Calculated properties

[MACE-MPA-0 (machine-learned potential)] orthorhombic Hf4 Sb2 V1 Zr2 [Amm2, orthorhombic]: S-wave velocity of the polycrystalline material = 2.142 km s⁻¹, elastic Debye temperature θ_D = 257.0 K
[r²SCAN] HfTaIr6 [Fm-3m]: S-wave velocity of the polycrystalline material = 3.098 km s⁻¹, elastic Debye temperature θ_D = 414.4 K
[PET-OMAD-S (machine-learned potential)] Ge4Sn4SeS3Te4 [Pm]: S-wave velocity of the polycrystalline material = 1.865 km s⁻¹, elastic Debye temperature θ_D = 210.7 K
[PET-MAD-S 1.6 (machine-learned potential)] Pd3PtSn8 [Pm-3m]: S-wave velocity of the polycrystalline material = 1.540 km s⁻¹, elastic Debye temperature θ_D = 182.2 K